| Compound | Space group | Case | Theory | Result | experiment |
|---|---|---|---|---|---|
| Zn<sub>2</sub>Pb<sub>2</sub>SeTe<sub>3</sub> | P-4m2 | - | EV93 | theoretical smallest direct gap 1.230 eV | - |
| In<sub>4</sub>NaI<sub>5</sub> | R-3m | - | PBEsol0 | theoretical smallest direct gap 2.311 eV; shear modulus (Hill average) 6.78 GPa; Young's modulus (Hill average) 17.97 GPa; elastic constant C11 25.10 GPa; elastic constant C12 10.18 GPa; elastic constant C13 15.44 GPa | - |
| ZrBa<sub>2</sub>S<sub>2</sub>Te<sub>2</sub> | I4/mmm | +1.5% uniaxial strain along [001] | r²SCAN | theoretical smallest direct gap 0.313 eV | - |
| magnesium titanium trioxide | P4mm | - | r2SCAN+D3(BJ) | theoretical smallest direct gap 3.695 eV | MgTiO3 (geikielite, R-3): band gap = 3.7 eV |
| Cu<sub>2</sub>Cs<sub>4</sub>PSb | Amm2 | - | GW (G0W0@r2SCAN) | theoretical smallest direct gap 1.986 eV | - |
| zinc blende Si<sub>0.5</sub>Ge<sub>0.5</sub> | - | -1% uniaxial strain along [001] | HSE | theoretical smallest direct gap 2.548 eV; hole mass (harmonic mean over directions) 0.183 m_e; energy relative to the unstrained cell 0.800 meV/atom; uniaxial stress, positive in tension -1.215 GPa | - |
| C<sub>14</sub>H<sub>14</sub>Cl<sub>2</sub>N<sub>2</sub>OZn | P-1 | - | M06-2X | theoretical smallest direct gap 5.285 eV | - |
| Cd<sub>3</sub>MgS<sub>2</sub>Se<sub>2</sub> | R3m | +3% biaxial strain in the (0001) plane, other dimensions held | TPSSh | theoretical smallest direct gap 1.166 eV | - |
| caustic potash | R3m | - | BLYP | theoretical smallest direct gap 3.299 eV | - |
| BeHgMgS<sub>3</sub> | P3m1 | - | PBE0 | theoretical smallest direct gap 2.935 eV | - |
| Cs2HfF4Br2 | C2/m | +3% biaxial strain in the (001) plane | SOGGA | theoretical smallest direct gap 4.952 eV | - |
| C<sub>2</sub>H<sub>5</sub>O<sub>3</sub>Re | P2<sub>1</sub>/c | at 3 GPa | HSE06+D3 | theoretical smallest direct gap 4.918 eV | - |
| MgAgAs-type PtTiGe | - | -1.2% biaxial strain in the (110) plane | B3PW91 | theoretical smallest direct gap 2.929 eV | - |
| lanthanum zirconium oxide | Fd-3m | - | HSE | theoretical smallest direct gap 5.663 eV | - |
| TlRb<sub>2</sub>As | Amm2 | on the lattice of Cs2TlAs | CAM-B3LYP | theoretical smallest direct gap 2.672 eV | - |
| CH7P7O4 | Pc | +2% biaxial strain in the (100) plane | HSE06+D3 | theoretical smallest direct gap 2.151 eV; hole mass (harmonic mean over directions) 1.501 m_e; energy relative to the unstrained cell 0.306 meV/atom; mean in-plane stress, positive in tension 0.401 GPa | - |